crystal, case, functional, shortest Rh-Rh bond length in the cluster [Å], closest contact with a surface O atom [Å], Bader charge transfer from the cluster to the support (positive when the cluster loses electrons) [e], total Hirshfeld spin moment of the cluster [μ_B], "binding energy of the cluster to the surface, relative to the free cluster in the same frozen geometry (positive if bound) [eV]"
Rh_3 supported on adsorbate-free hexagonal-phase La2O3(0001), lowest flat-lying form, r2SCAN+rVV10, 2.45, 2.05, -0.08, 4.7, 4.28
Rh_6 cluster on the hydroxylated (-111) surface of monoclinic HfO2 with 2.3 nm⁻² terminal OH and 2.3 nm⁻² bridging OH, lowest flat-lying form, r2SCAN+rVV10, 2.40, 2.13, 0.23, 3.8, 6.22